Formula & Space group & Method & Result \\
\hline
SrMg4Ga & Cmcm, orthorhombic & r²SCAN & spectral extent of optical hyperbolicity 0.00 eV; ⟨ε2^inter⟩ (800–2500 nm) 37 \\
Ca14MgAl & Amm2 & r²SCAN & magnesium electric field gradient (Vzz) 0.95 ×10²¹ V/m²; asymmetry parameter η of the Mg EFG tensor 0.02; magnitude of e²qQ/h at the Mg site 4.56 MHz; highest nuclear quadrupole resonance frequency of magnesium 1.37 MHz; aluminum electric field gradient (Vzz) 1.26 ×10²¹ V/m²; asymmetry parameter η of the Al EFG tensor 0.17 \\
BiZrO4 & Cmmm, orthorhombic & r²SCAN & perceptual lightness L* 49; CIELAB a* (+ red, − green) -5; CIELAB b* (+ yellow, − blue) -7; chroma in the CIE L*a*b* colour space 8 \\
C10H12N2O7 & P1, triclinic & r²SCAN+rVV10 & elastic constant C45 0.0 GPa; elastic constant C46 -7.0 GPa; elastic constant C56 1.1 GPa \\
AgInSe2 & R-3m & r²SCAN & Re εr at 633 nm wavelength 14; ε2 at 633 nm 2.2 \\
CuAlI2Cl2 & C2 & r²SCAN+rVV10 shifted to the HSE06 gap & direct-transition absorption onset at α = 1 × 10⁴ cm⁻¹ 4.42 eV; calculated onset–gap separation (E_onset − E_gap) 0.28 eV; direct-transition absorption onset at α = 10 × 10⁴ cm⁻¹ 5.02 eV; direct optical absorption coefficient α at λ = 589 nm 0.00 per μm; ideal solar cell efficiency for a 0.5 μm thick absorber with direct absorption only 0.0 % \\
SrReCl6 & R-3, rhombohedral & r²SCAN+rVV10 & Re 5d PDOS per atom integrated over occupied states 4.9; barycentre of the filled part of the Re 5d band referenced to the valence band edge Ev -3.09 eV; Cl 3p PDOS per atom integrated over occupied states 5.5; barycentre of the filled part of the Cl 3p band referenced to the valence band edge Ev -2.84 eV \\
NbNiRhPt & I-4m2, tetragonal & r²SCAN & ρλ along the worst axis 11.9 ×10⁻¹⁶ Ω m² \\